DFT (r2SCAN) gives rhombohedral Sc4Ru2PdGa (R-3m, rhombohedral) a wavelength (dip in reflectance) of 450 nm and a reflectance (dip in reflectance) of 41 %.
DFT (r2SCAN) predicts that hexagonal PuRu3B2 (P6/mmm, hexagonal) has a wavelength (dip in reflectance) of 420 nm and a reflectance (dip in reflectance) of 44 %.
DFT (r2SCAN) gives orthorhombic TiRhIr4 (Cmmm, orthorhombic) a wavelength (dip in reflectance) of 520 nm and a reflectance (dip in reflectance) of 66 %.
DFT (r2SCAN) predicts that monoclinic Ti8C4N3 (C2/m, monoclinic) has a wavelength (dip in reflectance) of 490 nm and a reflectance (dip in reflectance) of 37 %.
r²SCAN+rVV10 predicts that monoclinic Y6AuTe5 (C2/m, monoclinic) has a wavelength (dip in reflectance) of 470 nm and a reflectance (dip in reflectance) of 23 %.
DFT (r2SCAN) gives tetragonal ZnGa3As4 (I-42m, tetragonal) a wavelength (dip in reflectance) of 710 nm and a reflectance (dip in reflectance) of 13 %.
DFT (r2SCAN) gives orthorhombic ScMoB2 (Pmc2_1, orthorhombic) a wavelength (dip in reflectance) of 540 nm and a reflectance (dip in reflectance) of 44 %.
DFT (r2SCAN) gives cubic Ru2ZrIn (Fm-3m, cubic) a wavelength (dip in reflectance) of 510 nm and a reflectance (dip in reflectance) of 38 %.